1. Hf2ZnC (space group P63/mmc), (10-10) surface, 14.0 Å film: HISS workfunction 3.81 eV